Simulation summary

crystal	symmetry	case	functional	remark	result	observed
gaseous SnCpMe3	-	name: (cyclopentadienyl)trimethyltin	binary-encounter-Bethe (BEB) theory on Hartree-Fock orbitals with an ωB97M-V threshold	not checked against measurements	total EI cross section (50 eV) 22.9 Å²; total EI cross section (70 eV) 23.9 Å²; total EI cross section (100 eV) 23.0 Å²; total EI cross section (200 eV) 17.8 Å²; total EI cross section (500 eV) 10.3 Å²; total EI cross section (1000 eV) 6.19 Å²	-
reactant complex of the gas-phase ligand exchange SiH3N(CH3)2 + Al(N(CH3)2)3 → SiH2(N(CH3)2)2 + AlH(N(CH3)2)2	-	singlet state	PW6B95-D3(BJ)//ωB97X-D3(BJ)	not checked against measurements	ΔH(298 K) relative to separated reactants -86.1 kJ mol⁻¹	-
β-Si3N4(0001) surface with 6.0 NH2/nm² and 6.0 NH/nm²	-	reaction N-H* + SiMe3(NHSiMe3) → N-SiMe3* + SiMe3(NH2) (first ligand exchange), surface supercell of 1.50 nm²	r2SCAN+rVV10	-	Bader charge of the reacting H atom at the transition state 0.48 e; Bader charge of the reacting Si atom at the transition state 2.97 e	-
the gas-phase reaction F2 → 2 F	-	-	PBE0-D3(BJ)	not checked against measurements	molar enthalpy of reaction at 298 K 140.5 kJ mol⁻¹; entropy change of the reaction at 298 K and 1 bar 115 J/(mol K)	-
Co-substituted m-phase ZrO2 (P21/c) with a Co cation fraction of 9.38% and a compensating O-vacancy fraction of 4.69%	-	0 GPa, Zr29Co3O61 quasirandom supercell, single configuration	HSE06	-	tr(ε^S)/3 (static, relative) 18.4; lowest principal static dielectric constant at constant strain 16.2; intermediate principal static κ at fixed strain 19.2; largest principal low-frequency dielectric constant, clamped (fixed strain) 19.8	-
freestanding Hf0.5Zr0.5O2 membrane with (-111) faces and 5 cation layers, derived from the monoclinic P21/c polymorph	-	1 HCl adsorbed on each side of the slab per 44 Å² cell, alternating Hf and Zr cation planes	r2SCAN on r2SCAN+rVV10 geometries	not checked against measurements	surface energy (mean of both faces, relative to the crystal and free HCl at 0 K) 0.48 J/m²; total energy referenced to the bulk monoclinic (P21/c) crystal and isolated HCl molecules at T = 0 K 131.8 meV per cation; [E(slab + n HCl) − E(bare slab) − n E(HCl)]/n -1.965 eV	-
bare Mo(110) surface	-	surface Mo atom (bonded to 10 Mo, and to C of the adsorbate; level with the adsorbate-free surface's top heavy atom) beside intact adsorbed benzaldehyde, surface concentration Γ = 0.89 nm⁻²	r2SCAN on r2SCAN+rVV10 geometries	-	ground-state QTAIM charge of Mo 0.09 e; Bader charge on Mo in the core-hole state, including the charge of the hole -0.35 e	-
the gas-phase dissociative electron attachment e⁻ + Rh(CO)(CNMe) → Rh(CNMe)⁻ + CO	-	CNMe: methyl isocyanide	ωB97M-V//ωB97X-D3(BJ)	not checked against measurements; unsure, as CCSD(T) disagrees	0 K thermochemical threshold energy 1.31 eV	-
H-covered Si(001)-2×1, strained by +3.0% in its plane	-	reaction H* + H* → H2(g) (recombinative desorption) at the two atoms of one dimer (Si-H and Si-H), 2.51 nm² cell	rev-vdW-DF2//r2SCAN+rVV10	not checked against measurements	reaction energy with products at infinite separation 1.94 eV; surface reaction energy excluding product desorption 1.89 eV; energy of desorption of the gaseous product 0.05 eV	-
amorphous AlOF	-	reaction Al* + 3 F* + 3 HI(g) → Al vacancy + AlI3(g) + 3 HF(g) at a top Al atom (originally bonded to 4 F and 2 O), in a rebuilt form of the surface, 1.39 nm² cell	HSE06-D3(BJ)//r2SCAN+rVV10	r2SCAN+rVV10 missed its lab check on which materials etch; one site of one small amorphous model	overall ΔE per removed atom 5.83 eV	-
F segregated to the coincidence interface between Ir(111) and Ti(0001)	-	one impurity atom per 1.02 nm², near-coincidence match of 16:13 surface cells, in-plane rotation 13.9°, misfit accommodated by straining the titanium 2.7% and 2.7%	r2SCAN	this method missed its lab check; an idealized interface, with no sites tried inside the Ti; the interface's composition is only metastable; a lower structure may exist; a lower, rearranged form isn't counted; the conductor would break within itself first	Rice-Wang embrittlement energy per solute atom, signed negative for embrittlers and positive for cohesion enhancers, solute ending up on the Ti fracture surface -1.94 eV; change in ideal work of separation per area, solute remaining on the Ti surface -0.30 J/m²	-
Be and Ge co-doped wurtzite GaN (8.33% and 8.33% of cation sites, respectively)	-	0 GPa, Ga40Be4Ge4N48 quasirandom supercell, single configuration	r2SCAN	not checked against measurements	thickness-mode electromechanical coupling coefficient kt² 0.9 %	-
Hf0.5Zr0.5O2:(Lu,Ta) in the polar Pca2₁ phase, on 3.12% and 3.12% of cation sites respectively	-	0 GPa, Hf15Zr15LuTaO64 quasirandom supercell, single configuration	r2SCAN+rVV10	-	Ta effective coordination number 6.6; average bond length of Ta 2.046 Å; O effective coordination number 3.4; average bond length of O 2.135 Å	-
gaseous SiBrI3⁺	-	doublet, rearranged, cation of: bromotriiodosilane	ωB97X-D3(BJ)	-	min. Hirshfeld spin on one I atom -0.01; highest Hirshfeld atomic spin density on any I atom 0.50	-
rutile GeO2	P4_2/mnm	Ga at the Ge position, energetically preferred configuration in each charge state	HSE06	not checked against measurements	P_min (q = -1, EF at VBM), lowest principal value of the elastic dipole tensor Pij (P > 0 for expansion) 2.0 eV; P2 (principal elastic dipole components ordered P1 ≤ P2 ≤ P3, positive = expansive), q = -1, EF = E_VBM 6.2 eV; most positive principal value of the elastic dipole tensor for charge state -1, Fermi level pinned at the VBM (positive for an expansive defect) 7.4 eV	-
NiAl(110) slab with Al/Ni termination carrying adsorbed Al(acac)Cl2	-	acac: acetylacetonate	optB88-vdW//rev-vdW-DF2	the same calculation in rev-vdW-DF2 missed its lab check	adsorption energy ΔE_ads (exothermic negative) -1.13 eV; energy of formation from Al(s), CH4(g), H2O(g), HCl(g) and H2(g) -0.46 eV	-
amorphous In-Zn-O with In:Zn = 1:1	-	Zn atom (bonded to 4 O; to 5 O without the defect; 3.51 Å from the defect) at interstitial H (charge +1; as a hydroxyl; nearest metals Zn at 2.2 Å, Zn at 2.3 Å, In at 2.4 Å, Zn at 2.8 Å and In at 2.9 Å)	r2SCAN	such values missed their lab check; a learned potential made the glass	⁶⁷Zn C_Q 24.2 MHz; asymmetry parameter of the nuclear quadrupole interaction 0.55	-
B2 PdBe	Pm-3m	-	RPBE	the lattice has imaginary phonons at 295 K in one or more functionals	lattice parameter a 2.8497 Å	a = 2.813 Å (CsCl type)
single gas-phase pair of neutral Tc and Ir atoms	-	state: lowest found, energy reference: free atoms	scalar-relativistic Hartree-Fock	not checked against measurements; lacks spin-orbit coupling, which matters here	interaction energy at a separation of 1.8 Å 6.483 eV; interaction energy at a separation of 2 Å 2.851 eV	-
reaction SiH2N(CH3)2* → SiHN(CH3)2* + H* on Ru/Si-terminated CsCl-type RuSi(110)	-	-	optB88-vdW//rev-vdW-DF2	not checked against measurements	surface reaction energy ΔE, each adsorbate in its own cell 0.16 eV	-
fluorinated monoclinic HfO2(-111) surface (18.3 F/nm²)	-	surface Hf atom (bonded to 5 F, and to F of the adsorbate; 0.1 Å above the adsorbate-free surface's top heavy atom) beside reacted F2 (split into 2 × F (on Hf)), surface concentration Γ = 0.76 nm⁻²	r2SCAN ΔSCF on r2SCAN+rVV10 geometries	its lab check passed, but had no case like this; the surface is metastable, as it has a lower form; its calibration, in a metal, may not carry over; other products may be lower; less sure for a transition metal in a compound	Hf 4f7/2 BE (vs. E_vac of the adsorbate-free surface, one-point calibration to experiment) 25.92 eV	-
ZrSi	Cmcm	interstitial Zr, one host Si atom pushed out of its lattice position	r2SCAN + dilute-defect thermodynamics	not checked against measurements; may not be converged with the cell's size	effective E_f of the defect in stoichiometric material at low T 8.22 eV	-
the gas-phase ion-pair formation e⁻ + SnH3(SiMe3) → SnH3⁻ + SiMe3⁺ + e⁻	-	-	r2SCAN-D4//ωB97X-D3(BJ)	not checked against measurements	0 K thermochemical threshold energy 7.19 eV	-
P21/c monoclinic phase of HfO2 with Ce dopants occupying 3.12% of cation sites	-	0 GPa, Hf31CeO64 quasirandom supercell, single configuration	r2SCAN+rVV10	-	mean Z* of Ce 5.44 e; mean Z* of Hf 5.15 e; mean Z* of O -2.58 e	-
Al7BN8	Cm	Mo at the Al position, atomically ordered alloy, substitution at the 4b Wyckoff site, 4 neighbouring N atoms, average site–N distance 1.90 Å	HSE06	less sure for a partly filled d or f shell; the host's gap may be too narrow	(2+/3+) thermodynamic transition level above the valence band edge 1.51 eV; (2+/3+) thermodynamic transition level below the conduction band edge 3.54 eV; (+/2+) thermodynamic transition level above the valence band edge 2.13 eV; (+/2+) thermodynamic transition level below the conduction band edge 2.93 eV; (0/+) thermodynamic transition level above the valence band edge 3.26 eV; donor ionization energy (0/+) 1.80 eV	-
aqueous conversion of [WO2F2(H2O)2] (distorted octahedral, singlet) to [WOF2(OH)2(H2O)] (octahedral, singlet)	-	H₂O(l) used to balance the equation	LC-ωPBE-D3(BJ)/SMD//B3LYP-D4 with no outer waters	not checked against measurements	standard-state Gibbs free energy change (25 °C) 2.3 kJ mol⁻¹	-
Si dangling bond (backed by two Ge and one O) with added S near the interface of HfO2/SiO2 on Si0.75Ge0.25(001) strained to Si	-	interface 4: lower (001) face of Si0.75Ge0.25 abutting SiO2, 0.4 Å into Si0.75Ge0.25	HSE06	one site in one model; shallow levels aren't counted; a lower structure may be missing	stable charge state at the VBM of Si0.75Ge0.25 0.00 e; lowest-energy charge state with the Fermi level at the Si0.75Ge0.25 CBM -1 e	-
reaction N2H4* → 2 NH2* on Ir(111) precovered with 1.2 (MeCp) per nm²	-	A = 1.61 nm²	optB88-vdW//rev-vdW-DF2	the same calculation in rev-vdW-DF2 missed its lab check on clean surfaces' barriers; any barrier to entering the layer is left out	apparent activation energy relative to the gas-phase reactant -1.11 eV	-
AlF3 on Ru(0001)	-	-	r2SCAN+rVV10//rev-vdW-DF2	the same calculation in rev-vdW-DF2 missed its lab check on binding energies	harmonic Gibbs free energy of adsorption at 10 Pa and 200 °C -0.74 eV; harmonic Gibbs free energy of adsorption at 10 Pa and 300 °C -0.50 eV; harmonic Gibbs free energy of adsorption at 10 Pa and 400 °C -0.25 eV	-
calcium-doped Hf0.5Zr0.5O2 in the polar Pca2_1 phase, Ca on 3.12% of cation sites with compensating V_O on 1.56% of O sites	-	(001) film, -2% biaxial strain, Zr16Hf15CaO63 SQS cell, single domain, axis 1 = long axis, axis 3 ∥ P (fluorite reference)	LDA	not checked against measurements	elastic constant C11 444 GPa; elastic constant C22 396 GPa; elastic constant C33 422 GPa; elastic constant C23 155 GPa; elastic constant C13 159 GPa; elastic constant C12 214 GPa	-
amorphous phase of In-Ga-Zn-O with 2:1:2 cation stoichiometry	-	O atom (neighbours Ga at 1.78 Å (which has 4 O), Ga at 1.91 Å (5 O), In at 2.15 Å (6 O)), melt-quench model no. 4, without defects	r2SCAN ΔSCF	not checked against measurements; a learned potential made the glass	oxygen 1s core-level binding energy minus its mean value in the film without defects -0.11 eV	-
gaseous Mo(NtBu)H⁺	-	triplet, cation of: (tert-butylimido)hydridomolybdenum	ωB97X-D3(BJ)	-	zero-point energy EZP 3.628 eV	-